Calculated properties

compound  system  functional  remark  O 1s binding energy shift in the initial-state approximation, relative to the O mean in the pristine film [eV]  initial-state O 1s core-level binding energy shift relative to the same atom in the defect-free structure [eV]
non-crystalline InGaZnO4 formed by cooling at 270 kelvin per picosecond  O atom (bonded to 2 In, 1 Ga and 1 Zn; 3.34 Å from the defect) at an O vacancy (charge 0; the missing O was bonded to 3 In and 1 Ga; nearest metals In at 1.5 Å, In at 2.1 Å, In at 2.4 Å, Ga at 2.8 Å and In at 3.7 Å)  r2SCAN  not checked against measurements; a learned potential made the glass; with the core hole its sign may differ  1.02  0.10